Simulation summary

With B2GP-PLYP-D3(BJ)//ωB97X-D3(BJ), we obtain for the gas-phase DI channel e⁻ + AsOI → 2e⁻ + AsO⁺ + I (remark: not checked against measurements) a thermodynamic threshold (T = 0 K) of 10.43 eV.
With LAK on r²SCAN geometries, we obtain for an O atom (bonded to 3 Ga at 1.85 to 1.86 Å) in amorphous In-Ga-Zn-O (In:Ga:Zn = 1:3:2) (pristine structure from quench run 7) (remark: such values missed their lab check; a learned potential made the glass) an electric quadrupole coupling constant C_Q of the O-17 nucleus of 5.09 MHz.
Calculations on N2H4 on the bare RuAl(110) surface (1.00 intact molecules per nm²) with rev-vdW-DF2 yield a shortest N(adsorbate)-Ru(surface) bond length of 2.21 Å.
With r²SCAN+rVV10, we obtain for the reaction Si2H6(g) → Si2H5* + H* (dissociative adsorption; Si2H5 goes to the Ge atom and H to the Sn atom) at the two atoms of one dimer (bare Ge and bare Sn) on otherwise hydrogen-covered germanium (001)-(2×1) surface (2.56 nm² simulation cell) an interatomic distance of the newly created Si-Ge bond in the reaction product of 2.38 Å and an interatomic distance of the newly created H-Sn bond in the reaction product of 1.72 Å.
With one-shot HSE06 on r²SCAN+rVV10 orbitals and geometries, we obtain for a free-standing (211) film of 3 cation layers cut from antipolar orthorhombic (Pbca) Hf0.5Zr0.5O2 (indexed on a 10.0 × 5.2 × 5.1 Å cell, Hf and Zr in alternate planes, bare) (remark: not checked against measurements; the k-mesh can miss a band edge) an average ionization potential of the two surfaces of 7.76 eV, an electron affinity averaged over both surfaces of 2.52 eV and a computed Eg (counting any surface states) of 5.24 eV.
With r²SCAN molecular dynamics, we obtain for a recoil event initiated on the silicon sublattice of Si in Fd-3m, cubic (primary knock-on atom with 4 bonds to Si, directed along [0.72 1 0.27], 24° from head-on with a bonded neighbor, aimed 1.0 Å wide of the Si atom 2.1 Å ahead, 144-atom system at 0 K) (remark: not checked against measurements; may be too low, as the damage wasn't relaxed; from the kinematics of one head-on collision with a free atom) a minimum xenon ion kinetic energy to reach the recoil threshold for any stable defect of 33.9 eV and a threshold electron energy for any lasting knock-on damage of 209 keV.
Calculations on substitutional O on the C site at the (4,1) stacking fault on the (0001) plane in CSi in P6_3mc, hexagonal (4H polytype, Zhdanov notation read towards the Si face, charge state 0) with r²SCAN (VASP) yield a Bader charge of O at the site nearest the fault plane of -1.7 e, a minimum O–Si separation for the site nearest the fault plane of 1.867 Å, an off-center displacement of O at the site closest to the fault plane of 0.29 Å, a net atomic charge of O from Bader analysis, far from the fault of -1.7 e, a distance from O to its nearest Si neighbor in the bulk-like region far from the fault of 1.676 Å and an off-site shift Δr(O) at a site remote from the fault of 0.71 Å.
With rev-vdW-DF2, we obtain for CH2CC* → CHCC* + H* on Ru(10-15) a breaking C-H bond distance at the TS of 1.56 Å, an abs(ν_imag) at the TS, rigid slab of 800 cm⁻¹, a net Bader charge of the adsorbate at the transition state of -0.87 e and a ΔZPE‡ (forward) of -0.16 eV.